{"compound": "TiCu2Al", "space_group": "Fm-3m", "system": "Ga substituting for Ti, 1 in 8", "method": "r²SCAN+SOC", "substitution energy [eV]": 1.29}
{"compound": "Hf4NiSi", "space_group": "P4/mcc", "system": "neutral Si-on-Ni antisite, 24-atom cell", "method": "DFT (PBEsol)", "density of states within about 0.4 eV of the Fermi level [states/eV per atom]": 0.862}
{"compound": "trigonal KLiPdCl₆(11-20) surface", "space_group": "#149", "system": "9.4 Å film", "method": "HISS", "calculated band gap [eV]": 1.04}
{"compound": "La2AuAl6Ge4", "space_group": "R-3m", "system": "neutral Au vacancy, 52-atom cell", "method": "DFT (r2SCAN)", "density of states within about 0.4 eV of the Fermi level [states/eV per atom]": 0.278}
{"compound": "cubic Hf₃Si(111) surface", "space_group": "#221", "system": "4.9 Å film", "method": "DFT (r2SCAN)", "work function [eV]": 4.13}
{"compound": "monoclinic CoSbS", "space_group": "#14", "method": "DFT (r2SCAN)", "remark": "doubtful: the average over energy may be far from the value at the Fermi level itself, and can even change the other way", "density of states within about 0.4 eV of the Fermi level [states/eV per atom]": 0.185}
{"compound": "WMo₃Se₄Te₄", "system": "V_{Te}⁰ (site 2 of 4) in a sheet, 72-atom cell", "method": "DFT (r2SCAN)", "calculated widest gap near the Fermi level [eV]": 1.031, "calculated gap between filled and empty levels [eV]": 1.031}
{"compound": "tetragonal PtCu₈(001) surface", "space_group": "#139", "system": "7.3 Å film", "method": "mBEEF", "remark": "doubtful", "density of states within about 0.2 eV of the Fermi level [states/eV per atom]": 0.342}